substitutional point defect In_B in an unsupported h-BN monolayer
functional: r2SCAN+rVV10
remark: depends on the cell's size; not checked against measurements
neutral formation energy referenced to solid In and α-B: 6.74 eV

gas-phase reaction P(NEtMe)3 → PH(NEtMe)2 + MeN=CHMe
functional: CCSD(T)//PBE0-D3(BJ)
remark: not checked against measurements
enthalpy of activation at 298 K (one step): 268.9 kJ mol⁻¹

clean W(110), reaction WCl5 → WCl4* + Cl* at a full inhibitor layer of (dimethylamino)trimethylsilane (bound by SiMe3(NMe2) → SiC5H14N* + ½ H2; 2.0 per nm²), less one molecule per cell,, 1.48 nm² supercell
functional: r2SCAN+rVV10
remark: not checked against measurements; from a constrained structure, not a true saddle
transition-state level, with the zero of energy at the separated reactants: -6.58 eV
activation energy Ea referenced to the adsorbed state: 0.13 eV

bare W(110) versus amorphous Si3N4 with 4.3 NH2 and 4.3 NH per nm², initial uptake of MoCl5 after the inhibitor benzaldehyde (100 Pa; a full layer wherever it stays), precursor at 10 Pa
functional: transition-state theory on rev-vdW-DF2//r2SCAN+rVV10 (no better than guessing on published processes)
remark: this method missed its lab check on sticking probabilities; first steps on ideal surfaces, not a film's selectivity; one patch of a glass that a learned potential made; the slab has a lower form; this approach missed its lab check on selectivity; uptake on Si3N4 may be too high; uptake on W(110) may be too high
orders of magnitude by which uptake on W(110) is faster than on Si3N4 at 250 °C: -0.6

reduced-density amorphous InGaZnO4 (ρ = 5.24 g cm⁻³), O atom (bonded to 1 In, 1 Ga and 1 Zn; to 1 In, 1 Ga and 2 Zn without the defect; 2.72 Å from the defect) at an O vacancy (charge 0; the missing O was bonded to 2 In and 1 Zn; nearest metals In at 1.6 Å, In at 1.7 Å, Zn at 2.2 Å, Ga at 3.2 Å and Zn at 3.3 Å)
functional: HSE06 on r2SCAN geometries
remark: such values missed their lab check; a learned potential made the glass
¹⁷O quadrupolar coupling constant C_Q: 4.61 MHz

amorphous HfO2 film surface with an areal OH density of 6.7/nm², reaction [C5H7O2]* + HfCl4 → Cl* + [C5H7O2]HfCl3* at a full inhibitor layer of acetylacetone (enol) (bound by Hacac + OH* → C5H7O2* + H2O; 3.3 per nm²), 1.19 nm² supercell
functional: r2SCAN+rVV10
remark: not checked against measurements; one patch of a glass that a learned potential made; the top may be a constrained point on the way into the layer
transition-state level, with the zero of energy at the separated reactants: -0.52 eV

vacancy-compensated Sr-doped Pca2₁ ZrO2, Sr on 3.12% of cation sites and vacancies on 1.56% of O sites, polar-phase (001) in-plane lattice, ε∥ = +2%, this phase in its lowest-energy epitaxial orientation, single quasirandom Zr31SrO63 supercell
functional: r2SCAN
remark: not checked against measurements
smallest pseudocubic lattice constant: 5.025 Å
middle pseudocubic lattice parameter: 5.179 Å
length of the longest pseudocubic cell edge: 5.403 Å

amorphous phase of Ti47N33O20, NM calculation
functional: r2SCAN
remark: not checked against measurements; a learned potential made the glass; rough, from one cell
bulk modulus: 180 GPa

vapor-phase conversion of TiF4 and Al(CH3)3 into Ti(CH3)F3 and Al(CH3)2F by exchange of ligands
functional: PBE0-D3(BJ)//ωB97X-D3(BJ)
remark: not checked against measurements
298 K enthalpy of the transition structure for elementary step 2 of 2 on the singlet PES relative to infinitely separated reactants: -37.4 kJ mol⁻¹

free-standing ZrO2 slab (parent phase: polar orthorhombic Pca21, orientation: (001), cation layers: 6), c as the polar axis, each termination takes up 2 HF per cell of area 27 Å², terminations named for their as-cleaved polarity
functional: r2SCAN+rVV10
remark: not checked against measurements; the film left that phase as it relaxed, and what it became depends on the search
avg. bond length (cation layer no. 1 from the +P surface): 2.117 Å
avg. bond length (cation layer no. 2 from the +P surface): 2.129 Å
avg. bond length (cation layer no. 3 from the +P surface): 2.127 Å
avg. bond length (cation layer no. 4 from the +P surface): 2.127 Å
avg. bond length (cation layer no. 5 from the +P surface): 2.129 Å
avg. bond length (cation layer no. 6 from the +P surface): 2.117 Å

ionizing electron–In(SH)3 collision in the gas phase that yields the In(SH)2 cation, a neutral SH fragment and 2 free electrons
functional: CCSD(T)//ωB97X-D3(BJ)
remark: not checked against measurements
thermochemical threshold at 0 K: 10.25 eV

Cu2O(100) with 5.6 bridging OH/nm² (model of native copper oxide), reaction [C6H6N]* + HfCl4 → Cl* + [C6H6N]HfCl3 at a full inhibitor layer of aniline (bound by aniline + OH* → C6H6N* + H2O; 4.2 per nm²), 10 Pa gas pressure, 1.43 nm² cell
functional: transition-state theory on r2SCAN+rVV10
remark: not checked against measurements; from a constrained structure, not a true saddle; with estimated vibrations
Arrhenius activation energy referenced to the adsorbed state at 250 °C: 1.35 eV
log10 of the first-order pre-exponential factor for reaction of the adsorbed species in s⁻¹ at 250 °C: 12.5
log10 of the first-order rate constant for reaction of the adsorbed species, in s⁻¹, at 250 °C: -0.5
log10 of the reactive sticking probability at 250 °C: -13.2

Al(CH3)2Cp adsorbed on Al/Rh-terminated RhAl(110)
functional: rev-vdW-DF2
remark: this method missed its lab check
formation energy (against Al(CH3)2Cp(g)): -2.42 eV
E_form (ref. Al(s), CH4(g), H2(g)): 4.63 eV

ordered Hf0.5Zr0.5O2 (Pc), Pt_{Hf}, μ_tot(q = +1) = 1 μB, μ_tot(q = 0) = 0 μB
functional: HSE06
remark: the host also self-traps holes; from an extrapolated curve; such barriers missed their lab check, and real ones can be far lower
height of the crossing point above the initial-state minimum in the configuration coordinate diagram, hole capture at q = 0: 0.00 eV

reaction Ru(Me-amd)* + O* → Ru(CH3NC(CH2)NCH3)* + OH* on Ru(10-11), Me-amd: N,N'-dimethylacetamidinate
functional: r2SCAN+rVV10//rev-vdW-DF2
remark: the same calculation in rev-vdW-DF2 missed its lab check; the barrier may be too low, as DFT didn't follow the whole path
transition-state energy relative to the separately adsorbed reactants: 1.10 eV

amorphous In-Ga-O with In:Ga = 1:1, O atom (bonded to 2 In and 2 Ga; 3.43 Å from the defect) at an O vacancy holding one H (charge -1; as H on metal; the missing O was bonded to 3 In and 1 Ga; nearest metals In at 2.0 Å, Ga at 2.1 Å, In at 2.2 Å, In at 2.4 Å and Ga at 3.2 Å)
functional: LAK on r2SCAN geometries
remark: such values missed their lab check; a learned potential made the glass; it may ionize in a larger cell; metals trap two of the electrons, and in HSE06 such forms are almost never as stable as charge +1
¹⁷O quadrupolar coupling constant C_Q: 2.82 MHz